Simulation summary

RPBE//rev-vdW-DF2 predicts that the reaction Sc(CH3NC(CH3)NCH2)(Me-amd)2* → Sc(Me-amd)2* + CH3NC(CH3)NCH2* on Sc/Si-terminated ScSi(010) (axes c < a < b) (Me-amd: N,N'-dimethylacetamidinate) (remark: the program warned about an electronic state) has a barrier height from the adsorbed reactant to the transition state of 0.88 eV. DD-RSH-CAM gives a S_N center in alpha-silicon nitride (P31c, no. 159) (Wyckoff position 6c, coordinated by 3 Si at an average distance of 1.73 Å) a minimum S–Si interatomic distance in charge state +1 of 2.09 angstrom, an off-centre displacement of the S atom at charge +1 of 0.48 angstrom, a minimum S–Si interatomic distance in charge state -1 of 2.07 angstrom, an off-centre displacement of the S atom at charge -1 of 0.36 angstrom, a minimum S–Si interatomic distance in charge state -3 of 2.22 angstrom and an off-centre displacement of the S atom at charge -3 of 1.93 angstrom. r2SCAN gives the (104)[010] symmetric tilt grain boundary in C11b WSi2 (remark: not checked against measurements; the cut leaves faces that lie above the crystal's plain ones) an interfacial work of separation of 3.85 J m⁻². rev-vdW-DF2//r2SCAN+rVV10 predicts that the reaction [C5HF6O2]* + MoO2Cl2 → Cl* + [C5HF6O2]MoO2Cl at a full inhibitor layer of hexafluoroacetylacetone (enol) (bound by Hhfac + OH* → C5HO2F6* + H2O; 2.7 per nm²), less one molecule per cell, on a-Al2O3 (7.2 OH/nm²) (A = 1.11 nm² per cell) (remark: not checked against measurements; from a constrained structure, not a true saddle; one patch of a glass that a learned potential made; the constraint may raise the top; the products lie above the transition state; the slab has a lower form) has a transition-state level, with the zero of energy at the separated reactants of 0.89 eV. a collision-limit estimate on PBE0-D3(BJ) gives the gas-phase reaction [Sc(tBu)3]2 → 2 Sc(tBu)3 (remark: not checked against measurements; the functionals disagree widely; a species has a lower, rearranged form; at the collision or kT/h limit) an upper limit of log10 k∞ (k∞ in s⁻¹) at 400 °C of 13.1. PBEsol predicts that the band of the bend of CH bonded to two C (the 4th highest in wavenumber of 6 such; 2 modes per cell) at the reacting site after the step O-H* + SiPh(OMe)3 → O-SiPh(OMe)2* + MeOH on amorphous SiO2 with a surface OH density of 4.1 nm⁻² (in-plane cell area of 1.5 nm²) (remark: such values missed their lab check in r2SCAN+rVV10; one small patch, and a learned potential made the glass; the product may have lower forms) has an intensity-weighted band centre (harmonic) of 982 cm⁻¹. r2SCAN+rVV10 gives Yb-doped tetragonal (P42/nmc) Hf0.5Zr0.5O2 with Yb on 18.8% of cation sites and compensating vacancies on 4.69% of O sites (zero stress, one Hf13Zr13Yb6O61 special quasirandom structure (SQS)) (remark: this method missed its lab check; the polar phase is strongly distorted; nearer to cubic than to tetragonal) an E − E_Pca2_1 of -49.6 meV per formula unit. r2SCAN predicts that the Pt_Si–C_Si complex in silicon (Si) (charge 0, C3v symmetry, atom: the defect's C, with 3 Si and 1 Pt as neighbours) has a maximum eigenvalue of the atom's 3×3 on-site Hessian block (all other atoms frozen) of 14.7 eV/Å², a middle eigenvalue of the on-site force-constant matrix with all other atoms held fixed of 13.9 eV/Å² and an on-site IFC (softest axis, other atoms fixed) of 11.6 eV/Å². ωB97M(2)//PBE0-D3(BJ) gives the gas-phase reaction Si(nPr)Cl3 + H2O → SiCl3(OH) + C3H8 (remark: not checked against measurements; the barrier from the reactants' complex may be much higher) a Δ‡H (one step, 298 K, from separated reactants) of 195.4 kJ/mol. HSE06 on r2SCAN geometries predicts that an In atom (neighbours O at 2.02, 2.08, 2.09, 2.11 and 2.20 Å; nearest metal In at 3.08 Å; 5.28 Å from the defect) at an O vacancy (charge +1; the missing O was bonded to 2 In and 2 Ga; nearest metals Ga at 1.8 Å, In at 2.5 Å, Ga at 2.6 Å, In at 2.8 Å and Ga at 3.4 Å) in amorphous InGaO_x (In/Ga = 2/1) (remark: a learned potential made the glass; it may ionize in a larger cell; this form is never the stable one in HSE06) has a s-orbital spin population in the atom's PAW sphere of 0.005 electrons, a p-orbital spin population in the atom's PAW sphere of 0.004 electrons and a d-orbital spin population in the atom's PAW sphere of 0.001 electrons. PBE0-D3(BJ)/SMD//B3LYP-D4 predicts that the aqueous Hf(OH)3-OHf(OH)3 + OH⁻ reaction (Hf–O cleavage, HfO2 cluster model) (explicit solvation by 2 extra waters, 1 molar etchant, hydrolytic mechanism) (remark: this method missed its lab check; the metal has fewer neighbors than in many solids, so may react far more easily than its film; the metal may hold too few waters; ωB97M-V's barriers on metals are below measured ones; forms with a further bridge, which can be much lower, were left out) has a Gibbs free energy barrier at 25 °C (largest rise from the reactants or any preceding minimum) of 50.2 kJ/mol and a base-10 logarithm of the per-bond Eyring rate in s⁻¹ at 25 °C and an etchant concentration of 1 mol L⁻¹ of 4.0. r2SCAN predicts that a free-standing (100) slab, 0.95 nm thick, of cubic molybdenum (Mo) (Im-3m, no. 229) (6 atomic layers thick, [001] transport at 300 K, states projected onto atom-centered spheres) has a relative contribution of atomic layer 1 from the top to the ballistic conductance of 31.1 %, a relative contribution of atomic layer 2 from the top to the ballistic conductance of 7.7 % and a relative contribution of atomic layer 3 from the top to the ballistic conductance of 11.2 %. CCSD(T)//ωB97X-D3(BJ) gives gaseous RuCl3 (name: ruthenium trichloride) (remark: not checked against measurements) an ionisation energy (vertical) of 9.67 eV, an adiabatic ionization energy of 9.51 eV, a vertical electron affinity (VEA) of 3.07 eV, an EA_ad of 3.82 eV and a vertical electron detachment energy of the anion of 4.20 eV. r2SCAN+SOC gives cubic intermetallic YMgCu4 (F-43m, no. 216) (remark: not checked against measurements) a ρ₀λ product (constant mean free path approximation) of 13.2 ×10⁻¹⁶ Ω m². r2SCAN predicts that interstitial Mn in rutile TiO2 (P42/mnm) (remark: a lower state may be missing) has an unpaired electron count at charge +7 of 0.0, an unpaired electron count at charge +6 of 1, an unpaired electron count at charge +4 of 3, an unpaired electron count at charge +2 of 3, an unpaired electron count at charge +1 of 0.0 and a Mn site-projected magnetic moment inside the PAW augmentation sphere, defect charge +6 of 1.35 μ_B. binary-encounter-Bethe (BEB) theory on Hartree-Fock orbitals with an ωB97M-V threshold predicts that gaseous Zn(OSiH3) (name: (siloxo)zinc) (remark: not checked against measurements) has a peak total electron-impact ionisation cross-section of 8.23 Å² and an E(σ_max) for electron-impact ionization of 77 eV. HSE06 ΔSCF predicts that an O atom (bonded to 3 Hf at 2.14 to 2.24 Å and 1 In at 2.29 Å; 0.5 Å into the amorphous HfO2 from the interface) in a stack of amorphous In3GaZn2O8 with an amorphous HfO2 overlayer (remark: atoms' shifts narrowly missed their lab check; one small model of the interface; includes this model's interface dipole) has an EB − ⟨EB⟩ for O 1s (average taken inside the amorphous In3GaZn2O8) of 0.41 eV. B3LYP-D4/C-PCM with 12 explicit outer waters gives [NiI(H2O)5]+ in aqueous media (geometry: octahedral, multiplicity: 3) an average first-shell Ni–I distance of 2.859 angstrom, a mean Ni–O(water) bond distance of 2.103 angstrom, a number of hydrogen bonds donated to outer-sphere water molecules of 9 and a number of HOH···solute hydrogen bonds from the outer waters of 5. PBE0-D3(BJ)/SMD//B3LYP-D4 with no outer waters gives the aqueous conversion of [Fe(C5H9NO2)(OH)(H2O)4]²⁺ (octahedral, sextet, ligand bound by 1 carboxyl O, protonated at amine N) to [Fe(C5H9NO2)(OH)(H2O)3]²⁺ (octahedral, sextet, ligand bound by 2 carboxyl O, protonated at amine N) (balanced by liquid water; ligand, in any protonation state: L-prolinate) (remark: not checked against measurements) a ΔG°(25 °C) of 15.5 kJ/mol. r2SCAN+rVV10 predicts that polar orthorhombic HfO2 (space group 29) with cation-site Mg at 6.25% and compensating O vacancies on 3.12% of the O sublattice (σ = 0, Hf30Mg2O62 SQS (one configuration), homogeneous P reversal through P4_2/nmc) (remark: the tetragonal structure is distorted) has a volume per cation site (TS) of 33.03 Å³ and a theoretical band-gap energy (at the transition state) of 4.7 eV. LAK on r2SCAN geometries gives an In atom (neighbours O at 2.00, 2.04, 2.23, 2.28, 2.45 and 2.47 Å; nearest metal Ga at 3.30 Å; 5.88 Å from the defect) at an O vacancy holding one H (charge 0; as H on metal; the missing O was bonded to 3 Ga; nearest metals Ga at 1.8 Å, Ga at 1.9 Å, Ga at 2.2 Å, Ga at 3.3 Å and In at 3.9 Å) in amorphous In-Ga oxide (In:Ga = 1:5) (remark: a learned potential made the glass; the structure isn't a minimum in HSE06; this form is never the stable one in HSE06) a s-orbital spin population in the atom's PAW sphere of 0.002 electrons, a p-orbital spin population in the atom's PAW sphere of 0.000 electrons and a d-orbital spin population in the atom's PAW sphere of 0.000 electrons. r2SCAN+rVV10 predicts that one He atom in a-SiCN:H with 39 at.% H (modeled as Si36N22C28H54) (remark: not checked against measurements; the glass is a bond-switching model) has a solution energy E_sol at the lowest-energy site (gas-phase reference, negative = bound, median over 5 simulation cells) of -0.03 eV and a median solution energy over 5 cells with zero-point correction (most favourable site in each, relative to the free gas, negative if bound) of -0.02 eV. HSE06 on r2SCAN geometries gives a Ga atom (neighbours O at 1.80, 1.86, 1.86 and 1.92 Å; nearest metal Ga at 2.72 Å; 2.75 Å from the defect) at an O vacancy (charge +2; the missing O was bonded to 2 Ga and 1 Zn; nearest metals Ga at 1.6 Å, Zn at 1.9 Å, Zn at 2.5 Å, Ga at 2.8 Å and Zn at 3.1 Å) in non-crystalline InGaZnO4 (remark: such values missed their lab check; a learned potential made the glass; includes a lasting rearrangement of the glass) a gallium-71 quadrupolar coupling C_Q of 19.7 MHz and an EFG asymmetry parameter η of 0.70. HSE06 on r2SCAN geometries gives an O atom (bonded to 3 In; 3.26 Å from the defect) at an O vacancy holding one H (charge +1; as H on metal; the missing O was bonded to 1 In and 2 Ga; nearest metals Ga at 2.1 Å, In at 2.3 Å, Ga at 2.7 Å, Ga at 3.3 Å and In at 3.5 Å) in amorphous InGaO_x (In/Ga = 3/1) (remark: such values missed their lab check; a learned potential made the glass) a ¹⁷O NMR quadrupolar coupling parameter C_Q of 6.10 MHz. RPBE//rev-vdW-DF2 gives HMe-amd adsorbed on Al/Rh-terminated RhAl(110) (HMe-amd: N,N'-dimethylacetamidine) (remark: the same calculation in rev-vdW-DF2 missed its lab check) an adsorption energy E_ads (negative = bound) of 0.25 eV and a ΔE_form with CH4, NH3 and H2 gases as the energy reference of 5.57 eV. ωB97M-V//ωB97X-D3(BJ) gives the gas-phase ion-pair formation e⁻ + TaHCl2 → TaHCl⁺ + Cl⁻ + e⁻ (remark: not checked against measurements) an Eth (thermochemical, 0 K) of 9.15 eV. r2SCAN+rVV10//rev-vdW-DF2 predicts that the reaction Al(C2H5)(Cp)* → Al(Cp)* + C2H5* on Al-terminated γ-TiAl(110) (remark: this method puts whole depositions too far uphill; the slab's lower magnetic state isn't used) has a reaction energy for separately adsorbed reactants and products of -0.03 eV. r2SCAN+rVV10 gives ZnMe2 adsorbed on a free monolayer of MoS2 (non-dissociative adsorption, θ = 0.72 nm⁻²) a closest nonbonded contact between adsorbate Zn and surface S of 3.25 angstrom. PBEsol gives a Ru adatom on a pseudomorphic monolayer of W on Ru(0001) (remark: not checked against measurements; the added element's arrangement is assumed) an Ed (hopping, easiest direction) of 0.410 eV. transition-state theory on rev-vdW-DF2//r2SCAN+rVV10 gives the reaction Mg (adatom) + In (top layer) → Mg (top layer) + In (adatom) (an adatom's exchange into the top layer) on adsorbate-free InN(11-20) (A = 1.40 nm² per surface cell) (remark: not checked against measurements) a log k (base 10, s⁻¹), 400 °C of 9.6, a log k (base 10, s⁻¹), 550 °C of 10.2 and a log k (base 10, s⁻¹), 700 °C of 10.5. non-spin-polarized r2SCAN+rVV10//rev-vdW-DF2 in VASP predicts that RhH(CO)4(a) → RhH(CO)3(a) + CO(a) on the rhodium (111) surface (remark: the same calculation in rev-vdW-DF2 missed its lab check; these minima needn't be the lowest) has an ETS − E_min, with min the local minimum just before the transition state of 0.017 eV and a reverse Ea from the product-side minimum next to the TS of 0.386 eV. r2SCAN gives an In atom (bonded to 6 O; to 5 O without the defect; 2.66 Å from the defect) at interstitial H (charge -1; as H on metal; nearest metals Ga at 1.7 Å, In at 2.0 Å, In at 2.7 Å, Ga at 3.0 Å and In at 3.6 Å) in amorphous InGaO_x (In/Ga = 1/1) (remark: such values missed their lab check, which had only other elements; a learned potential made the glass; usually not the lowest form at this charge) a ¹¹⁵In NMR quadrupolar coupling parameter C_Q of -179 MHz and an EFG asymmetry parameter η of 0.73.